We ran r2SCAN with HSE06's shift on amorphous Zr78Nb13Ta9 oxide (remark: a learned potential made the glass) and found that its calculated optical gap E_opt from Tauc extrapolation is 4.46 eV and its refractive index (633 nm) is 2.215.
We ran r2SCAN with HSE06's shift on glassy 89SiO2–4.7Al2O3–6.3SrO (mol%) (remark: a learned potential made the glass) and found that its calculated optical gap E_opt from Tauc extrapolation is 7.13 eV and its refractive index (633 nm) is 1.496.
We ran r2SCAN with HSE06's shift on glassy 71.8ZrO2–28.2La2O3 (mol%) (remark: a learned potential made the glass) and found that its calculated optical gap E_opt from Tauc extrapolation is 5.29 eV and its refractive index (633 nm) is 2.129.
We ran r2SCAN with HSE06's shift on amorphous As14Ge14Se58Te14 (remark: a learned potential made the glass; this method failed a lab check: Tauc gap, between like materials) and found that its calculated optical gap E_opt from Tauc extrapolation is 1.49 eV.
We ran r2SCAN with HSE06's shift on glassy 66.3HfO2–30.1SiO2–3.6Al2O3 (mol%) (remark: a learned potential made the glass) and found that its calculated optical gap E_opt from Tauc extrapolation is 5.80 eV and its refractive index (633 nm) is 1.920.
When glassy 53.8PbO–28TiO2–7.5La2O3–10.8WO3 (mol%) is calculated with r2SCAN with HSE06's shift (remark: a learned potential made the glass), the calculated optical gap E_opt from Tauc extrapolation is 3.63 eV and the refractive index (633 nm) is 2.246.
We ran r2SCAN with HSE06's shift on glassy 56Al2O3–44Nb2O5 (mol%) (remark: a learned potential made the glass) and found that its calculated optical gap E_opt from Tauc extrapolation is 4.50 eV and its refractive index (633 nm) is 1.938.
When glassy 61HfO2–22Al2O3–17.1SiO2 (mol%) is calculated with r2SCAN with HSE06's shift (remark: a learned potential made the glass), the calculated optical gap E_opt from Tauc extrapolation is 5.76 eV and the refractive index (633 nm) is 1.881.
We ran r2SCAN with HSE06's shift on amorphous Si55B37Ca8 oxide (remark: a learned potential made the glass) and found that its calculated optical gap E_opt from Tauc extrapolation is 7.32 eV and its refractive index (633 nm) is 1.490.
We ran r2SCAN with HSE06's shift on glassy 69.9SnO2–9.3In2O3–10.9SiO2–9.8WO3 (mol%) (remark: a learned potential made the glass) and found that its calculated optical gap E_opt from Tauc extrapolation is 3.06 eV and its refractive index (633 nm) is 2.025.
When glassy 39.9Al2O3–46.2MgO–14SiO2 (mol%) is calculated with r2SCAN with HSE06's shift (remark: a learned potential made the glass), the calculated optical gap E_opt from Tauc extrapolation is 5.21 eV and the refractive index (633 nm) is 1.651.
We ran r2SCAN with HSE06's shift on glassy 67SiO2–13.6Na2O–19.3BaO (mol%) (remark: a learned potential made the glass) and found that its calculated optical gap E_opt from Tauc extrapolation is 5.78 eV and its refractive index (633 nm) is 1.560.
We ran r2SCAN with HSE06's shift on amorphous Ta59Y22Al19 oxide (remark: a learned potential made the glass) and found that its calculated optical gap E_opt from Tauc extrapolation is 4.86 eV and its refractive index (633 nm) is 2.005.
We ran r2SCAN with HSE06's shift on amorphous Al53Ca47 oxide (remark: a learned potential made the glass) and found that its calculated optical gap E_opt from Tauc extrapolation is 5.23 eV and its refractive index (633 nm) is 1.705.
We ran r2SCAN with HSE06's shift on glassy 38.3HfO2–38.3ZrO2–13Al2O3–10.5Ta2O5 (mol%) (remark: a learned potential made the glass) and found that its calculated optical gap E_opt from Tauc extrapolation is 4.89 eV and its refractive index (633 nm) is 2.063.
We ran r2SCAN with HSE06's shift on glassy Ge25Sb18Se57 (remark: a learned potential made the glass; this method failed a lab check: Tauc gap, between like materials) and found that its calculated optical gap E_opt from Tauc extrapolation is 1.18 eV.
When glassy As35Ge35Se30 is calculated with r2SCAN with HSE06's shift (remark: a learned potential made the glass; this method failed a lab check: Tauc gap, between like materials), the calculated optical gap E_opt from Tauc extrapolation is 0.843 eV.
We ran r2SCAN with HSE06's shift on glassy Si0.49Ca0.29Al0.22O0.92N0.453 (remark: a learned potential made the glass) and found that its calculated optical gap E_opt from Tauc extrapolation is 5.26 eV and its refractive index (633 nm) is 1.762.
We ran r2SCAN with HSE06's shift on glassy 57SnO2–29SiO2–14WO3 (mol%) (remark: a learned potential made the glass) and found that its calculated optical gap E_opt from Tauc extrapolation is 3.72 eV and its refractive index (633 nm) is 1.839.
We ran r2SCAN with HSE06's shift on glassy 55.7Ta2O5–36.1HfO2–8.2Sc2O3 (mol%) (remark: a learned potential made the glass) and found that its calculated optical gap E_opt from Tauc extrapolation is 4.69 eV and its refractive index (633 nm) is 2.135.
When glassy Sb32In20Ge8Te40 is calculated with r2SCAN with HSE06's shift (remark: a learned potential made the glass; this method failed a lab check: Tauc gap, between like materials), the calculated optical gap E_opt from Tauc extrapolation is 0.329 eV.
When glassy 64SiO2–36BaO (mol%) is calculated with r2SCAN with HSE06's shift (remark: a learned potential made the glass), the calculated optical gap E_opt from Tauc extrapolation is 6.12 eV and the refractive index (633 nm) is 1.623.
We ran r2SCAN with HSE06's shift on glassy Si0.88B0.06Ca0.06O0.456N0.969 (remark: a learned potential made the glass) and found that its calculated optical gap E_opt from Tauc extrapolation is 4.92 eV and its refractive index (633 nm) is 1.870.
When glassy Si0.81Mg0.19O1.339N0.314 is calculated with r2SCAN with HSE06's shift (remark: a learned potential made the glass), the calculated optical gap E_opt from Tauc extrapolation is 5.59 eV and the refractive index (633 nm) is 1.613.
We ran r2SCAN with HSE06's shift on glassy Si0.78B0.13Ca0.09O0.395N0.967 (remark: a learned potential made the glass) and found that its calculated optical gap E_opt from Tauc extrapolation is 4.58 eV and its refractive index (633 nm) is 1.881.
When amorphous Hf55Sc45 oxide is calculated with r2SCAN with HSE06's shift (remark: a learned potential made the glass), the calculated optical gap E_opt from Tauc extrapolation is 5.36 eV and the refractive index (633 nm) is 2.101.
When amorphous Ge28Si23Se49 is calculated with r2SCAN with HSE06's shift (remark: a learned potential made the glass; this method failed a lab check: Tauc gap, between like materials), the calculated optical gap E_opt from Tauc extrapolation is 1.23 eV.
When amorphous Hf51Mg34Al15 oxide is calculated with r2SCAN with HSE06's shift (remark: a learned potential made the glass), the calculated optical gap E_opt from Tauc extrapolation is 5.71 eV and the refractive index (633 nm) is 1.924.
When amorphous Zr43Si29Y28 oxide is calculated with r2SCAN with HSE06's shift (remark: a learned potential made the glass), the calculated optical gap E_opt from Tauc extrapolation is 5.49 eV and the refractive index (633 nm) is 1.935.
When glassy 65.3Al2O3–34.7ZnO (mol%) is calculated with r2SCAN with HSE06's shift (remark: a learned potential made the glass), the calculated optical gap E_opt from Tauc extrapolation is 4.51 eV and the refractive index (633 nm) is 1.708.
We ran r2SCAN with HSE06's shift on amorphous Zr64Hf36 oxide (remark: a learned potential made the glass) and found that its calculated optical gap E_opt from Tauc extrapolation is 5.04 eV and its refractive index (633 nm) is 2.157.
We ran r2SCAN with HSE06's shift on amorphous Ge41As20Te31Se8 (remark: a learned potential made the glass; this method failed a lab check: Tauc gap, between like materials) and found that its calculated optical gap E_opt from Tauc extrapolation is 0.524 eV.